DFT results

crystal  system  functional  remark  result
aqueous cleavage of the In-N bond of In(OH)2(H2O)-NHIn(OH)2(H2O) (a cluster model of InN) by H2O2 (keeping its O-O bond)  3 added explicit waters, c(etchant) = 1 mol/L, via initial addition of the new group to the metal  B3LYP-D4/C-PCM  this method missed its lab check; the metal has fewer neighbors than in many solids, so may react far more easily than its film; the metal may hold too few waters; ωB97M-V's barriers on metals are below measured ones; forms with a further bridge, which can be much lower, were left out  Gibbs energy change at 25 °C on going from the structure at the foot of the ωB97M-V barrier to the one at its top 63.8 kJ mol⁻¹
hydrogenated amorphous silicon, with 10% H (modelled as H12Si108)  reaction Si-H + H2 → Si-H + H2 of one molecule with one Si-H bond, at one 1.5 Å bond picked as typical, with the attacked Si bonded to H at 1.50, Si at 2.33, Si at 2.35 and Si at 2.48 Å, and the leaving H to 1 Si  r2SCAN+rVV10  barely checked against measurements; a learned potential made the glass; other bonds change too; some cells of the glass have a lower form; probably about 0.2 eV too low, to judge by coupled cluster on molecules  energy of the transition state with respect to the separated reactants (free molecule and glass) 2.38 eV